rev-vdW-DF2 gives an ordered monolayer of the sulfonic acid C8H18O3S (R-SO3H → RSO3* + ½ H2, R = octyl) on unmodified tungsten (110) (4.72 molecules per nm², 1 per cell) (remark: not checked against measurements) a monolayer formation energy per molecule from the uncoated substrate and the vapor (negative values favorable) of -3.10 eV, a ΔE_rxn per unit area (vs uncoated surface + gas, negative if exothermic) of -14.6 eV/nm² and a work function of the bare surface of 5.09 eV. GGA-PBEsol predicts that the band of the Si-H stretch of SiH2 bonded to two Ge (4 modes per cell) at the reacting site before the step H* + H* → H2(g) (with both atoms from the first of two neighbouring top atoms that aren't dimerised (SiH-H and SiH-H); each site atom also has an outer H) on H-covered Ge(001)-2×1, with its top layer of Si (2.6 nm² cell) has an avg. bond length (stretching bonds) of 1.506 Å. TASK on r²SCAN+rVV10 geometries gives a short-circuited Al(111)/wurtzite Al0.67Sc0.33N(0001)/Al(111) capacitor (16 cation planes thick, ordered alloy with zigzag chains of the rarer cation, fcc Al strained to fit the film, abrupt single-domain model) (remark: the same calculation in HSE06 missed its lab check; an electrode reconstructed) an n-type Schottky barrier with polarisation pointing away from the interface of 1.22 eV, an electron Schottky barrier height with polarization pointing toward the interface of 1.47 eV, a hole Schottky barrier height with polarization pointing away from the interface of 2.74 eV and a hole injection barrier at the electrode to which the polarization points of 2.49 eV. ωB97M-V//ωB97X-D3(BJ) gives the gas-phase dissociation BCl2(OEt)⁺ → BCl2 + OEt⁺ (rearranged) (remark: not checked against measurements) a 0 K dissociation energy of 1.51 eV. GGA-PBEsol gives a rock-salt MgO supercell with 1 of its 16 Mg atoms replaced by Be (stress-free, space group R3m, pseudocubic axes a ≤ b ≤ c, single domain at 0 K and fixed strain) (remark: the same calculation in r2SCAN+rVV10 missed its lab check; r2SCAN+rVV10 misses the rise in permittivity seen in real (Be,Mg)O films) a minimum eigenvalue of the total (electronic + ionic) dielectric tensor of 10.2, an intermediate principal static relative permittivity of 10.2 and a maximum static dielectric eigenvalue ε_max of 11.0. ωB97M-V/SMD//B3LYP-D4 predicts that hafnium–oxygen bond rupture by H2O2 in water, with the oxygen–oxygen bond preserved, for the HfF3–OSi(OH)3 cluster representing hafnium silicate (3 further explicit waters, etchant at 1 mol/L, a path on which the metal first binds the new group) (remark: this method missed its lab check; the metal has fewer neighbors than in many solids, so may react far more easily than its film; the metal may hold too few waters; ωB97M-V's barriers on metals are below measured ones; forms with a further bridge, which can be much lower, were left out) has a gas-phase electronic term ΔE‡_gas of the Gibbs energy of activation at 25 °C of 15.8 kJ/mol, an implicit-solvent correction to the activation free energy at 25 °C of 38.1 kJ/mol, a zero-point vibrational energy (ZPVE) contribution to the Gibbs energy of activation at 25 °C of 1.1 kJ/mol, a thermal enthalpy contribution to ΔG‡ at 25 °C of -4.4 kJ/mol and a -TΔS term in the Gibbs free energy barrier at 25 °C of 9.7 kJ/mol. r²SCAN+rVV10 predicts that bis(diethylamino)silane adsorbed on a full inhibitor layer of aniline (bound by aniline → C6H6N* + ½ H2; 1.9 per nm²) on bare Ru(0001) slab (1.57 nm² cell) has a shortest silicon–ruthenium distance, from the molecule to the surface of 2.36 Å, a shortest hydrogen–ruthenium distance, from the molecule to the surface of 1.65 Å, a z-position of the precursor Si relative to the top heavy atom of the undisturbed layer of 0.0 Å and a net Bader charge on the adsorbed molecule of -0.06 e. HSE06 predicts that Cu on Si's site in 4H-SiC (P63mc) (4H polytype, charge -1, spin 1, on the hexagonal site of Si, about C3v symmetry, nucleus: Si with 4 C at 1.84 to 1.90 Å, 3.14 Å from the atom with the most spin, mean of 3 alike) (remark: not fully relaxed) has a Voronoi atomic spin population ρ of 0.002 electrons, a spin-up minus spin-down s occupation in the atom's PAW sphere of -0.002 electrons, a net p-electron spin within the atom's projector augmented-wave sphere of -0.004 electrons and a N_d↑ − N_d↓ in the atom's PAW sphere of 0.005 electrons. r²SCAN-D4//ωB97X-D3(BJ) predicts that the gas-phase dissociation AlF3(C2H4) → AlF2(C2H4) + F (remark: not checked against measurements) has an energy required to break the bond at T = 0 K of 6.05 eV. scalar-relativistic r²SCAN gives an isolated pair of neutral Al and Zr atoms (lowest electronic state found, spin-unrestricted) a spin-squared expectation value ⟨S²⟩ at 1.1 Å of 3.82, a spin-squared expectation value ⟨S²⟩ at 1.2 Å of 0.77, a spin-squared expectation value ⟨S²⟩ at 1.3 Å of 0.77, a spin-squared expectation value ⟨S²⟩ at 1.4 Å of 0.77, a spin-squared expectation value ⟨S²⟩ at 1.5 Å of 0.77 and a spin-squared expectation value ⟨S²⟩ at 1.6 Å of 0.77. HSE06 ΔSCF on r²SCAN geometries gives an O atom (neighbours Ga at 1.87 Å (which has 4 O), In at 2.07 Å (5 O), In at 2.14 Å (5 O); 2.31 Å from the defect) at an O vacancy holding one H (charge +1; as H on metal; the missing O was bonded to 2 In and 1 Ga; nearest metals Ga at 1.9 Å, In at 2.1 Å, In at 2.5 Å, Ga at 3.5 Å and In at 3.5 Å) in amorphous InGaZnO4 quenched at 270 K/ps (remark: not checked against measurements; a learned potential made the glass; without the cell's charged background, about 0.2 eV higher per unit of positive charge) a ΔE_B(O 1s) with respect to the pristine-film O average of 0.56 eV. r²SCAN + a Boltzmann size-effect model predicts that Pd2Be (No. 139) ((101) top surface, current along [010], single crystal with fully diffuse surfaces) (remark: not checked against measurements; its bulk resistivity comes from a calculation that missed its lab check) has a square-wire resistivity at 295 K and 5 nm linewidth of 15.0 micro-ohm cm, a square-wire resistivity at 295 K and 10 nm linewidth of 9.10 micro-ohm cm and a square-wire resistivity at 295 K and 20 nm linewidth of 6.02 micro-ohm cm. rev-vdW-DF2//r²SCAN+rVV10 gives the etch step (*Si)GeCl3 + HCl(g) → *SiH + GeCl4(g) (HCl breaking the last Ge-Si back bond; once the site has reacted with 2 Cl2) on Si0.5Ge0.5(100)-(2×1), with one Cl on each dimer atom (at a site where one Ge atom starts bonded to Cl at 2.17, Cl at 2.17, Cl at 2.17, Si at 2.52 Å, 1.22 nm² cell) (remark: not checked against measurements; includes the strain of a crowded layer; one random arrangement of the alloy) an adsorption energy before reaction (negative if bound) of -0.20 eV, an overall reaction energy, separated reactants to separated products of -1.68 eV, a reaction energy with products still adsorbed, relative to the separated reactants of -1.96 eV and a ΔE_des of the gaseous product of 0.29 eV. r²SCAN+rVV10 predicts that the Ni_3 cluster on α-Al2O3(0001) hydroxylated with 15.3 bridging OH per nm² (lowest form found, unreacted with the surface) (remark: this method missed its lab check; may include a change of the surface itself) has a detachment energy of one atom to an isolated adatom of 1.32 eV. ωB97M-V/C-PCM//B3LYP-D4 with no outer waters and a literature proton hydration energy gives the loss of H⁺ and H2O from [Hf(OH)3(H2O)4]⁺ to give [Hf(OH)4(H2O)2] in water (remark: the same calculation in ωB97M-V/SMD missed its lab check) an ionisation constant pKa at 25 °C of -1.6. RPBE predicts that N at the coincidence interface of Mo(110) with N-terminated wurtzite AlN(000-1) (one solute atom per 0.84 nm², matched at 6:5 surface cells, rotated by 19.5°, AlN strained by 1.4% and -0.6%) (remark: not checked against measurements; an idealized interface, with no sites tried inside the AlN) has a solute trapping energy at the most stable trap site relative to an interstitial site in bulk Mo, negative if trapped of -1.48 eV. transition-state theory on rev-vdW-DF2 on r²SCAN+rVV10 geometries gives one HF molecule in amorphous sp² network of BN (remark: not checked against measurements; the glass is a bond-switching model; for the intact gas, which may also react with the glass; may be too low, as a cell with no path isn't counted; uncertain by an order of magnitude or more; a real film may be far more permeable; in some cells the gas reacts beyond the saddle) a log₁₀[P/(mol m⁻¹ s⁻¹ Pa⁻¹)] for the dilute gas at 200 °C, 2-cell median of -28.7 and a log₁₀[P/(mol m⁻¹ s⁻¹ Pa⁻¹)] for the dilute gas at 400 °C, 2-cell median of -24.6. r²SCAN+rVV10 on rescaled PBEsol geometries gives atomic chlorine adsorbed on the (111) surface of Ag (No. 225) (unreconstructed, with the A step (close-packed, with a square microfacet), on the vicinal (557) surface with terraces 14.1 Å wide, one Cl per 8.6 Å of step, with Cl at the step, bonded to 2 Ag of the step's edge) (remark: not checked against measurements) a ΔE vs. lowest-energy terrace site of -0.12 eV. r²SCAN on r²SCAN+rVV10 geometries predicts that a slab model of the monoclinic Hf0.5Zr0.5O2 (111) surface (P21/c, free-standing, 5 cation layers) (Hf and Zr in alternate planes, with 1 × (O replaced by 2 F) on each face per 49 Å² cell) (remark: not checked against measurements) has a surface energy per unit area (mean of both faces, relative to the crystal and free HF and H2O at 0 K) of 0.6 J m-2, an energy with respect to the bulk monoclinic (P21/c) phase and isolated HF and H2O molecules at 0 K of 191.0 meV per cation, an E_sub per substitution of 2 F for one O on the pristine slab, using HF and producing H2O (negative when energetically favoured) of -2.403 eV and a magnitude of the vacuum potential step across the slab of 0.03 eV. LAK on r²SCAN geometries gives an O atom (bonded to 4 Zn; 3.63 Å from the defect) at interstitial H (charge +1; as a hydroxyl; nearest metals Zn at 2.6 Å, Zn at 2.7 Å, Zn at 2.8 Å, Zn at 3.0 Å and Zn at 3.0 Å) in amorphous Ga-Zn mixed oxide with a molar Ga-to-Zn ratio of 1:5 (remark: such values missed their lab check; a learned potential made the glass; includes a lasting rearrangement of the glass) an oxygen-17 quadrupolar coupling C_Q of -2.25 MHz. r²SCAN gives Th at the coincidence interface of Ir(111) with N-terminated wurtzite AlN(000-1) (one solute atom per 0.77 nm², matched at 4:3 surface cells, rotated by 30°, AlN strained by 1% and 1%) (remark: this method missed its lab check; an idealized interface, with no sites tried inside the AlN) a Δ(2γ_int) per solute atom in the Rice-Wang model, solute on the Ir fracture surface (negative = embrittling) of -2.37 eV and a segregation-induced change in ideal work of fracture per unit area, solute ending up on the Ir fracture surface of -0.49 J m-2. transition-state theory on HSE06-D3(BJ)//r²SCAN+rVV10 with a CCSD(T) cluster correction gives the reaction Si3H8(g) → SiH(SiH3)2* + H* (dissociative adsorption) at the two atoms of the upper terrace's last dimer (bare Si and bare Si) on otherwise H-terminated Si(001)-(2×1) with rebonded SB steps (4.73 nm² cell) (remark: r2SCAN+rVV10 missed its lab check on barriers) a log10 of the rate constant in s⁻¹ from the adsorbed state at 800 °C of 10.5 and a log10 of the rate constant in s⁻¹ from the adsorbed state at 1000 °C of 10.8. r²SCAN+rVV10 gives polar orthorhombic ZrO2 with Ce substituting for 6.25% of the cations ((111) film at +2% biaxial strain, one quasi-random Zr30Ce2O64 cell, uniform polarization reversal with oxygen crossing the cation planes, through Pbcm) a volume per cation site at the transition state of 34.54 Å³ and a calculated band-gap energy (at the transition state) of 2.3 eV. r²SCAN gives an O atom (bonded to 1 In, 1 Ga and 1 Zn; 3.64 Å from the defect) at an O vacancy (charge 0; the missing O was bonded to 1 Ga and 2 Zn; nearest metals Zn at 1.6 Å, Ga at 1.6 Å, Zn at 2.2 Å, Zn at 2.6 Å and Ga at 3.3 Å) in a-In–Ga–Zn–O with cation ratio In:Ga:Zn = 1:3:6 (remark: such values missed their lab check; a learned potential made the glass) an oxygen-17 quadrupolar coupling C_Q of 5.00 MHz and an EFG tensor asymmetry of 0.36.